Simulation summary

Ti4W [I4/m] / PET-OMat-S (machine-learned potential) / mean atomic volume: 17.0 A^3/atom
cubic PtRu4Ti [F-43m] / r²SCAN / mean atomic volume: 14.9 A^3/atom